Simulation summary

monoclinic Zr₅Ru(100) surface (C2/m, No. 12), 20.5 Å film
functional: LDA
remark: doubtful: it includes the strain energy of another functional's geometry
surface energy: 1.74 J/m2

WMoSi3C5 (R3m), P substituting for C (next to 1 Mo and 3 Si), 1 in 20
functional: r2SCAN
substitution energy: 0.49 eV

orthorhombic aluminum niobate (AlNbO₄) (P2₁2₁2, No. 18), (010) face, 9.9 Å film
functional: HSE06
mean distance to the nearest neighbour: 1.851 Å
distance between the film's outermost nuclei: 9.053 Å
shortest distance between two atoms: 1.810 Å

hexagonal Ti₄AlSnC₂ (P6̄m2, No. 187), neutral Al-site vacancy (VAl), 32-atom cell
functional: PBEsol
density of states within about 0.4 eV of the Fermi level: 0.522 states/eV per atom

orthorhombic NbRhPt₃(001) surface (Cmcm, No. 63), 5.8 Å film
functional: r2SCAN+SOC
work function: 4.91 eV

tetragonal Pd₂CoCuIn₈ (I4/mmm, No. 139)
functional: HSE06
formation energy: -0.23 eV/atom

monoclinic CoPTe(010) surface (P2₁/c, No. 14), 5.8 Å film
functional: r2SCAN+rVV10
surface energy: 1.27 J/m2

rhombohedral Fe₆Co (R3̄m, No. 166), neutral Fe-site vacancy (VFe) (next to 8 Fe), 28-atom cell
functional: r2SCAN
density of states within about 0.4 eV of the Fermi level: 0.543 states/eV per atom
spin polarisation near the Fermi level: -45.76 %
net spin moment of the cell: 67.04 μB
largest spin moment on one atom: 2.842 μB